crystal, system, method, remark, result
Au-for-Ti substitution in amorphous Ru50Ti50, averaged over the different sites, PBEsol on r²SCAN geometries, not checked against measurements; a learned potential made the glass; only 1 site gave a value, substitutional defect formation energy (bulk Au and bulk Ti reservoirs) 0.85 eV
one Zn_Si substitutional defect at 5.4 Å depth under the C49-TiSi2(021) surface with Si termination, a < c < b axis convention, RPBE on rescaled rev-vdW-DF2 geometries, the same calculation in rev-vdW-DF2 missed its lab check on pure metals; the real surface would probably be partly covered by its own adatoms, formation energy of substitutional Zn on the Si site (referenced to the elemental solids) 0.60 eV
substitutional Pd on one Si site 1.4 Å below the Si-terminated NiSi2(111) surface, -, RPBE on rescaled rev-vdW-DF2 geometries, the same calculation in rev-vdW-DF2 missed its lab check on pure metals, formation energy of substitutional Pd on the Si site (referenced to the elemental solids) -0.13 eV; segregation energy relative to the equivalent site 4.6 Å below the surface (negative if this site is favored) 0.41 eV
one Zn_Ti substitutional defect at 4.2 Å depth under the TiN(100) surface, -, RPBE on rescaled rev-vdW-DF2 geometries, the same calculation in rev-vdW-DF2 missed its lab check on pure metals, formation energy of substitutional Zn on the Ti site (referenced to the elemental solids) 3.94 eV
substitutional Rh on one Si site 0.4 Å below the Si-terminated NbSi2(10-12) surface, -, RPBE on rescaled rev-vdW-DF2 geometries, the same calculation in rev-vdW-DF2 missed its lab check on pure metals, formation energy of substitutional Rh on the Si site (referenced to the elemental solids) 0.61 eV; segregation energy relative to the equivalent site 4.1 Å below the surface (negative if this site is favored) -0.70 eV
Mo substituting for one Si atom at a depth of 5.1 Å in Si/Ti-terminated Ti5Si3(0001), -, rev-vdW-DF2, this method missed its lab check on pure metals, formation energy of substitutional Mo on the Si site (referenced to the elemental solids) 2.88 eV
Si-for-Ta substitution in amorphous Ir45Ta55, averaged over the different sites, r2SCAN, not checked against measurements; a learned potential made the glass; only 2 sites gave a value, substitutional defect formation energy (bulk Si and bulk Ta reservoirs) -0.69 eV
Ni on Ta's site in amorphous Ni50Ta50, mean over sites, PBEsol on r²SCAN geometries, not checked against measurements; a learned potential made the glass; only 2 sites gave a value, substitutional defect formation energy (bulk Ni and bulk Ta reservoirs) -0.34 eV
Sc substituting for one Si atom at a depth of 2.5 Å in Si-terminated tetragonal MoSi2(112), -, RPBE on rescaled rev-vdW-DF2 geometries, the same calculation in rev-vdW-DF2 missed its lab check on pure metals, formation energy of substitutional Sc on the Si site (referenced to the elemental solids) 0.83 eV; segregation energy relative to the equivalent site 4.4 Å below the surface (negative if this site is favored) -0.16 eV
Ti_Ni defect 1.4 Å beneath the Al-terminated (100) surface of NiAl, -, BEEF-vdW on rescaled rev-vdW-DF2 geometries, "the same calculation in rev-vdW-DF2 missed its lab check on pure metals; the clean slab may be magnetic; metastable, as a structure with a displaced host atom lies lower", Ti-on-Ni substitutional formation energy E_form with chemical potentials from the elemental solids (Ni ferromagnetic) 1.18 eV
Ge-for-Zr substitution in amorphous Cu50Zr50, averaged over the different sites, PBEsol on r²SCAN geometries, not checked against measurements; a learned potential made the glass; only 1 site gave a value, substitutional defect formation energy (bulk Ge and bulk Zr reservoirs) -0.40 eV
Sc substituting for one Al atom at a depth of 4.3 Å in Al/Rh-terminated RhAl(110), -, RPBE on rescaled rev-vdW-DF2 geometries, the same calculation in rev-vdW-DF2 missed its lab check on pure metals, formation energy of substitutional Sc on the Al site (referenced to the elemental solids) 0.23 eV
Ir in place of one Ta atom in the top plane of the Ta(110) surface, -, RPBE on rescaled rev-vdW-DF2 geometries, the same calculation in rev-vdW-DF2 missed its lab check on pure metals, formation energy of substitutional Ir on the Ta site (referenced to the elemental solids) -1.73 eV; segregation energy relative to the equivalent site 4.6 Å below the surface (negative if this site is favored) 0.11 eV
Sb on Ti's site in amorphous Ru50Ti50, mean over sites, r2SCAN, not checked against measurements; a learned potential made the glass; only 1 site gave a value, substitutional defect formation energy (bulk Sb and bulk Ti reservoirs) 0.62 eV
Sn_Ni defect at a site 3.4 Å under the (100) surface of ferromagnetically ordered Ni, -, BEEF-vdW on rescaled rev-vdW-DF2 geometries, the same calculation in rev-vdW-DF2 missed its lab check on pure metals, "energy to substitute Sn for Ni, with Sn from α-Sn(s) and Ni returned to ferromagnetic Ni(s) -0.10 eV; segregation energy relative to the equivalent site 5.2 Å below the surface (negative if this site is favored) 0.01 eV"
Rh_Ru defect 2.1 Å beneath the Al/Ru-terminated (110) surface of RuAl, -, rev-vdW-DF2, this method missed its lab check on pure metals, formation energy of substitutional Rh on the Ru site (referenced to the elemental solids) -0.99 eV; segregation energy relative to the equivalent site 4.2 Å below the surface (negative if this site is favored) 0.01 eV
Sb-for-Ti substitution in amorphous Ti38B25N37, averaged over the different sites, r2SCAN, not checked against measurements; a learned potential made the glass, substitutional defect formation energy (bulk Sb and bulk Ti reservoirs) 5.32 eV
Y on Ru's site in amorphous Ru37Ta37N26, mean over sites, PBEsol on r²SCAN geometries, not checked against measurements; a learned potential made the glass; only 2 sites gave a value, substitutional defect formation energy (bulk Y and bulk Ru reservoirs) 0.45 eV
Hf in place of one Mo atom 0.7 Å below the Mo(111) surface, -, r²SCAN+rVV10 on rescaled rev-vdW-DF2 geometries, the same calculation in rev-vdW-DF2 missed its lab check on pure metals, formation energy of substitutional Hf on the Mo site (referenced to the elemental solids) -0.19 eV; segregation energy relative to the equivalent site 5.2 Å below the surface (negative if this site is favored) -0.06 eV
Ag-for-Zr substitution in amorphous Zr41Si11N48, averaged over the different sites, r2SCAN, not checked against measurements; a learned potential made the glass, substitutional defect formation energy (bulk Ag and bulk Zr reservoirs) 3.89 eV
Be-for-Mo substitution in amorphous Mo2C, averaged over the different sites, r2SCAN, not checked against measurements; a learned potential made the glass, substitutional defect formation energy (bulk Be and bulk Mo reservoirs) 0.25 eV
Zr_Ti defect 1.3 Å beneath the Al-terminated (110) surface of Al3Ti, -, r²SCAN+rVV10 on rescaled rev-vdW-DF2 geometries, the same calculation in rev-vdW-DF2 missed its lab check on pure metals, formation energy of substitutional Zr on the Ti site (referenced to the elemental solids) -0.11 eV; segregation energy relative to the equivalent site 4.0 Å below the surface (negative if this site is favored) -0.04 eV
Mo on one top-plane N site of the N-terminated ε-TaN(10-11) surface, relaxed Mo position: off-site, rev-vdW-DF2, this method missed its lab check on pure metals, E_subst(Mo_N) relative to Mo(s) and NH3(g) − 3/2 H2 3.89 eV
Mg_Si defect 3.8 Å beneath the Co/Si-terminated (110) surface of CoSi2, -, r²SCAN+rVV10 on rescaled rev-vdW-DF2 geometries, the same calculation in rev-vdW-DF2 missed its lab check on pure metals, formation energy of substitutional Mg on the Si site (referenced to the elemental solids) 1.45 eV